a-InGaZnO4 at a low density of 5.24 g/cm³, O atom (bonded to 1 In and 2 Ga; 2.70 Å from the defect) at an O vacancy holding one H (charge +1; as H on metal; the missing O was bonded to 2 Ga and 1 Zn; nearest metals Ga at 1.9 Å, Zn at 2.7 Å, Ga at 3.1 Å, Zn at 3.2 Å and Ga at 3.3 Å)
functional: r2SCAN
remark: not checked against measurements; a learned potential made the glass; without the cell's charged background, about 0.2 eV higher per unit of positive charge; with the core hole its sign may differ
initial-state O 1s core-level binding energy shift relative to the O average in the defect-free film: 0.50 eV
O 1s binding energy shift without final-state effects, relative to the same atom in the absence of the defect: 0.07 eV